Simulation summary

Q: What does PBEsol give for the band of the skeletal bend at CH bonded to two C (mixed with the skeletal bend at CH bonded to two C and Cu; skeletal bend at C bonded to two C and N; the 5th highest in wavenumber of 5 such; one mode per cell) at the reacting site after the step aniline → NHPh* + H* (aniline dissociates at a bond to H) on uncovered (111) face of copper (supercell cross-section 0.9 nm²) (remark: not checked against measurements; the product may have lower forms)?
A: The absolute IR intensity A per cell (E-field perpendicular to the surface) is 0.4 km/mol.

Q: What does PBEsol on HSE06 geometries give for fluorine replacing oxygen adjacent to titanium replacing hafnium (FO–TiHf) in ferroelectric orthorhombic HfO2 (charge -1, spin 1, on the O site with 3 Hf at a mean 2.10 Å, about C1 symmetry, nucleus: Hf with 7 O at 2.06 to 2.23 Å, 3.32 Å from the atom with the most spin) (remark: the electron may be partly the host's own)?
A: The spin-up minus spin-down electron count in the atom's Voronoi cell is 0.025 electrons.

Task: estimate the RPBE//rev-vdW-DF2 result for the reaction hfac* → CF3C(O)CC(CF3)O* + H* on Al/Cu-terminated θ-CuAl2(101) (hfac: hexafluoroacetylacetonate) (remark: not checked against measurements; the surface itself rearranges).
Answer: reaction energy E_rxn, non-interacting separate adsorbates 0.41 eV

Q: What does r²SCAN give for an O atom (bonded to 2 Ga and 2 Zn; 3.53 Å from the defect) at interstitial H (charge -1; as a hydroxyl; nearest metals Ga at 2.4 Å, Ga at 2.4 Å, Ga at 2.5 Å, In at 2.6 Å and Ga at 2.8 Å) in amorphous In-Ga-Zn oxide (In:Ga:Zn = 1:4:1) (remark: such values missed their lab check; a learned potential made the glass; metals trap two of the electrons, and in HSE06 such forms are almost never as stable as charge +1; includes a lasting rearrangement of the glass)?
A: The nuclear quadrupole coupling constant C_Q of ¹⁷O is 3.76 MHz and the EFG asymmetry parameter η is 0.13.